{"compound": "Ir(CH3)(CO)3 adsorbed on the Al/Ir-terminated IrAl(110) surface", "method": "rev-vdW-DF2", "remark": "some starts fell apart, so it may be short-lived", "shortest bond from adsorbate Ir to surface Al [Å]": 2.43, "shortest bond from adsorbate Ir to surface Ir [Å]": 2.83, "shortest bond from adsorbate C to surface Ir [Å]": 1.90, "longest Ir-C bond length within the adsorbate [Å]": 2.35, "longest C-O bond length within the adsorbate [Å]": 1.18}